Calculated properties

| formula | system | theory | remark | ¹⁷⁷Hf isotropic hyperfine parameter a_iso [MHz] | ¹⁷⁷Hf anisotropic hyperfine parameter b (A∥ = a + 2b) [MHz] |
|---|---|---|---|---|---|
| monoclinic HfO2 | F-Y pair (F_O–Y_Hf), charge -1, spin 1/2, on the O site with 3 Hf at a mean 2.08 Å, about C1 symmetry, nucleus: Hf with 7 O at 2.07 to 2.25 Å, 3.19 Å from the atom with the most spin | DD-PBE0 on HSE06 geometries | hardly checked against measurements for such a metal; the orbital term is left out, and may be large; the isotropic part lacks core polarization | -17.6 | 6.15 |